crystal  symmetry  case  theory  result
Cs2SeBr6  Fm-3m  +1% biaxial strain in the (001) plane  r2SCAN+D3(BJ)-ATM  strain energy 0.433 meV per atom; mean in-plane stress (negative in compression) 0.196 GPa
rhombohedral MnS (manganese sulfide)  R-3m  +1.6% uniaxial strain along [0001], other dimensions held  MACE-MPA-0 (machine-learned potential)  strain energy 1.181 meV per atom; axial stress under uniaxial loading (tensile positive) 1.372 GPa